Compound & Space group & System & Theory & Remark & Result \\
\hline
InGaAl2As2Sb2 & Pm & - & hybrid DFT (HSE06) & doubtful: the step to a band edge, which was taken from another method's bands, may not hold here & calculated energy band gap 0.0 eV \\
SiO2 & C2, #5 & arsenic substitutional on oxygen (site 5 of 5), 1 in every 24 substituted & DFT (PBEsol) & - & a-axis length 6.862 Å; cell length b 7.534 Å; cell parameter along the c axis 6.926 Å; doped-site bond distance d_avg, averaged over the 2 nearest neighbours 2.284 Å; atomic volume change ΔΩ/Ω0 0.632 % \\